{"formula": "Ti4Co3", "sg": "R-3", "case": "(10-10) surface", "xc": "r²SCAN", "surface energy γ [J m-2]": 2.28}
{"formula": "defect chalcopyrite zinc aluminum selenide", "xc": "r²SCAN", "high-frequency dielectric constant ε_∞ (r2SCAN)": 5.71}
{"formula": "La4Sn2O", "sg": "I4/mmm", "case": "(112) surface", "xc": "r²SCAN", "work function [eV]": 3.23}
{"formula": "Sc4SbTe3", "sg": "I4/mmm, #139", "xc": "Eliashberg theory (on r2SCAN's linear response, with PBEsol's spin-orbit correction)", "linear specific heat coefficient γ_el (r2SCAN, incl. any SOC correction) [mJ/(mol K²)]": 14.95, "superconducting transition temperature from anisotropic Eliashberg theory in r2SCAN, including any correction for spin-orbit coupling [K]": 0.7, "EPC constant λ (r2SCAN, SOC-corrected where applicable)": 0.40, "isotropic Eliashberg T_c (r2SCAN, SOC-corrected where applicable) [K]": 0.3, "clean-limit London penetration depth (r2SCAN, with any spin-orbit correction) [nm]": 58, "clean-limit coherence length (r2SCAN, with any SOC correction) [nm]": 2003}
{"formula": "Sc2S", "sg": "Pnma, #62", "case": "wavelength: 633, thickness: 10", "xc": "r2SCAN, from the optical spectrum", "intraband plasma frequency [eV]": 1.49}
{"formula": "Ba2Mg3F10", "sg": "C2/m", "xc": "r²SCAN", "static dielectric constant κ": 9.7}
{"formula": "AcVO4", "sg": "P21/c", "case": "(130) surface", "xc": "r2SCAN+rVV10", "surface energy γ [J m-2]": 0.83}
{"formula": "C14 Laves phase KAu2", "xc": "r²SCAN", "formation energy from the elements [eV per atom]": -0.34}
{"formula": "CaRhSn2", "sg": "Cmcm, #63", "xc": "Ziman's formula (on r2SCAN's electron-phonon coupling, with PBEsol's spin-orbit correction)", "temperature coefficient of the phonon-limited resistivity at 300 K (r2SCAN, with any spin-orbit correction) [% per K]": 0.351}
{"formula": "ScTaC", "sg": "R-3m, #166", "xc": "r²SCAN", "volume [Å3/atom]": 15.3}
{"formula": "Ag2HgSnTe4", "sg": "I-42m, #121", "xc": "r2SCAN+rVV10", "formation energy from the elements [eV per atom]": -0.14}
{"formula": "orthorhombic perovskite bismuth indate", "sg": "Pna21, #33", "xc": "HSE06", "calculated minimum direct band gap [eV]": 4.37, "calculated SOC-corrected band gap [eV]": 3.83, "density [g/cm3]": 8.71, "formation energy with respect to competing phases [meV/atom]": 44}
{"formula": "CuMg2AlS4", "sg": "I-42m, #121", "xc": "r²SCAN", "magnetic moment [μ_B/atom]": 0.00}
{"formula": "IrO2", "sg": "Pa-3", "xc": "a learned potential, harmonic, on a structure that the potential relaxed and DFT didn't", "wavenumber of the lowest-lying q = 0 optical phonon computed with an ML potential (negative for an unstable mode) [cm^-1]": 193, "ω_max(Γ) (MLIP, no LO-TO splitting) [cm^-1]": 707, "minimum phonon frequency over cell-doubling q-points with a machine-learned interatomic potential (negative values denote imaginary frequencies) [cm^-1]": 127, "largest imaginary phonon frequency from a machine-learning potential (given as negative, 0 if none) [cm^-1]": 0, "highest phonon wavenumber calculated with a machine-learning force field [cm^-1]": 714, "average phonon frequency from a machine-learning interatomic potential [cm^-1]": 444, "measured": "IrO2 (rutile, P42/mnm): highest zone-centre phonon = 752 cm⁻¹ (A1g, highest of Raman-active modes only, Raman scattering)"}
{"formula": "Hg2CdSe3", "sg": "Cc, #9", "xc": "HSE06", "magnetic moment [μ_B/atom]": 0.00}
{"formula": "Sc2Zn15Al2", "sg": "R-3m, #166", "xc": "anisotropic Eliashberg theory in r2SCAN", "superconducting transition temperature from anisotropic Eliashberg theory in r2SCAN, including any correction for spin-orbit coupling [K]": 0.0}